Simulation summary

Crystal & Space group & Case & Theory & Remark & Result \\
\hline
TiZrHf$_2$N$_4$ & P2/m & -2% biaxial strain in the (100) plane & DFT-PBEsol & doubtful & ΔE vs. the undeformed cell 14.40 meV atom⁻¹ \\
MoWS$_2$Se$_2$ & P3m1 & +1.2% shear strain between [11-20] and [0001] & GFN1-xTB (tight binding) & - & ΔE vs. the undeformed cell 0.080 meV atom⁻¹; stress in shear 0.119 GPa \\
Nb$_2$ScLaO$_8$ & I$\bar{4}$ & +3% uniaxial strain along [001] & DFT-PBEsol & - & ΔE vs. the undeformed cell 4.466 meV atom⁻¹; tension-positive uniaxial stress 4.082 GPa \\
InAlO3 & R3c & -2% biaxial strain in the (0001) plane & DFT-PBE & - & ΔE vs. the undeformed cell 12.43 meV atom⁻¹; average in-plane stress (tensile positive) -9.393 GPa \\
NaCl-type BaSe & - & +1.5% biaxial strain in the (001) plane & DFT-PBE & - & ΔE vs. the undeformed cell 3.981 meV atom⁻¹; average in-plane stress (tensile positive) 1.222 GPa \\
α-W & - & -0.5% biaxial strain in the (110) plane & EAM (force field) & - & ΔE vs. the undeformed cell 1.409 meV atom⁻¹; average in-plane stress (tensile positive) -2.956 GPa \\
In$_4$P$_3$As & Cm & +1% biaxial strain in the (001) plane & GFN1-xTB (tight binding) & - & ΔE vs. the undeformed cell 1.436 meV atom⁻¹; average in-plane stress (tensile positive) 0.849 GPa \\
CoMnSc$_{12}$Te$_4$ & P$\bar{6}$2m & +0.75% biaxial strain in the (0001) plane & MACE-MPA-0 (machine-learned potential) & - & ΔE vs. the undeformed cell 0.774 meV atom⁻¹; average in-plane stress (tensile positive) 0.748 GPa \\
Ti$_2$SiGe & P2$_1$/m & +1% biaxial strain in the (001) plane, other dimensions held & PET-OMat-S (machine-learned potential) & - & ΔE vs. the undeformed cell 3.048 meV atom⁻¹; average in-plane stress (tensile positive) 3.074 GPa \\
V$_2$Se$_8$I & I422 & -1.5% uniaxial strain along [110] & PET-MAD-S 1.6 (machine-learned potential) & - & ΔE vs. the undeformed cell 0.507 meV atom⁻¹; tension-positive uniaxial stress -0.403 GPa \\
BiSnCuAu & P3m1 & +1% biaxial strain in the (11-20) plane & SevenNet-l3i5 (machine-learned potential) & - & ΔE vs. the undeformed cell 0.939 meV atom⁻¹; average in-plane stress (tensile positive) 0.654 GPa \\
1T-HfSe$_2$ & P$\bar{3}$m1 & -4.5% biaxial strain in the (0001) plane & optB86b-vdW & - & ΔE vs. the undeformed cell 45.89 meV atom⁻¹; average in-plane stress (tensile positive) -6.663 GPa \\
CoNiSi2 & P4/mmm & -1.2% biaxial strain in the (100) plane & GFN1-xTB (tight binding) & - & ΔE vs. the undeformed cell -0.585 meV atom⁻¹; average in-plane stress (tensile positive) 0.693 GPa \\
SnGeTe$_2$ & Cm & +1.2% shear strain between [001] and [010] & MACE-MPA-0 (machine-learned potential) & - & ΔE vs. the undeformed cell 0.289 meV atom⁻¹; stress in shear 0.248 GPa \\
Sr2TiSnO6 & I4/m & -0.5% biaxial strain in the (001) plane & rigid-ion Morse (force field) & doubtful & ΔE vs. the undeformed cell 0.551 meV atom⁻¹; average in-plane stress (tensile positive) -1.352 GPa \\
Sn3Se5S & - & sheet, +2% biaxial strain in its plane & DFT-PBEsol & - & ΔE vs. the undeformed cell 7.145 meV atom⁻¹; average in-plane stress (tensile positive) 1.487 N/m \\
Sn$_7$Ir$_5$ & I4mm & -3% biaxial strain in the (001) plane & PET-OMAD-S (machine-learned potential) & - & ΔE vs. the undeformed cell 35.58 meV atom⁻¹; average in-plane stress (tensile positive) -10.21 GPa \\
AlTi$_3$C$_2$ MAX phase & - & -2% biaxial strain in the (0001) plane & DFT-PBEsol & - & ΔE vs. the undeformed cell 13.66 meV atom⁻¹; average in-plane stress (tensile positive) -8.988 GPa \\
WMo3S4Se4 & P3m1 & -2.4% biaxial strain in the (0001) plane & PET-OMat-S+D3(BJ) (machine-learned potential) & - & ΔE vs. the undeformed cell 16.79 meV atom⁻¹; average in-plane stress (tensile positive) -6.201 GPa \\
Sn$_7$Si$_9$ & R3m & -1.5% biaxial strain in the (0001) plane & DFT-PBEsol & - & ΔE vs. the undeformed cell 4.688 meV atom⁻¹; average in-plane stress (tensile positive) -1.891 GPa \\
Ni$_3$FeB$_2$ & Fmm2 & +1.5% biaxial strain in the (100) plane, other dimensions held & PET-OMat-S (machine-learned potential) & - & ΔE vs. the undeformed cell 6.957 meV atom⁻¹; average in-plane stress (tensile positive) 8.083 GPa \\
NbAs & I4$_1$md & -1.2% biaxial strain in the (001) plane & CHGNet 0.3.0 (machine-learned potential) & - & ΔE vs. the undeformed cell 2.661 meV atom⁻¹; average in-plane stress (tensile positive) -1.896 GPa \\
W2SeTe3 & - & sheet, +1.5% uniaxial strain in its plane, at right angles to a shortest lattice vector & PET-OMat-S (machine-learned potential) & - & ΔE vs. the undeformed cell 1.970 meV atom⁻¹; σ$_{2D}$ (uniaxial, tensile positive) 1.180 N/m \\
ZrTiI8 & C2 & -1.5% biaxial strain in the (100) plane & SevenNet-l3i5+D3(BJ) (machine-learned potential) & - & ΔE vs. the undeformed cell 1.823 meV atom⁻¹; average in-plane stress (tensile positive) -0.543 GPa \\
defect chalcopyrite Ga$_2$HgS$_4$ & - & +1% biaxial strain in the (001) plane & DFT-PBEsol & - & ΔE vs. the undeformed cell 0.539 meV atom⁻¹; average in-plane stress (tensile positive) 0.461 GPa \\
SiGe & P2$_1$/m & +2% biaxial strain in the (001) plane & DFT-PBEsol & - & ΔE vs. the undeformed cell 9.563 meV atom⁻¹; average in-plane stress (tensile positive) 3.503 GPa \\
HfS3 & P21/m & -3% uniaxial strain along [001], other dimensions held & CHGNet 0.3.0+D3(BJ) (machine-learned potential) & - & ΔE vs. the undeformed cell 4.238 meV atom⁻¹; tension-positive uniaxial stress -2.530 GPa \\
monoclinic ZrO2 & P21/c & +1% uniaxial strain along [001] & rigid-ion Morse (force field) & - & ΔE vs. the undeformed cell 0.574 meV atom⁻¹; tension-positive uniaxial stress 1.470 GPa \\
2H-WSSe & - & +1.8% shear strain between [0001] and [11-20] & PBE+D3(BJ) & - & ΔE vs. the undeformed cell 0.425 meV atom⁻¹; stress in shear 0.409 GPa \\
ReMo$_2$NbS$_8$ & - & 2D slab, +2% biaxial strain in its plane & GFN1-xTB (tight binding) & - & ΔE vs. the undeformed cell 7.174 meV atom⁻¹; average in-plane stress (tensile positive) 1.837 N/m \\
Ni$_2$Pd$_3$PtFe$_2$ & Amm2 & +2.4% uniaxial strain along [010] & EAM (force field) & - & ΔE vs. the undeformed cell 2.103 meV atom⁻¹; tension-positive uniaxial stress 2.228 GPa \\
Cd$_5$SSe$_2$Te$_2$ & R3m & -1.5% biaxial strain in the (0001) plane & PET-OMat-S (machine-learned potential) & - & ΔE vs. the undeformed cell 3.188 meV atom⁻¹; average in-plane stress (tensile positive) -1.101 GPa \\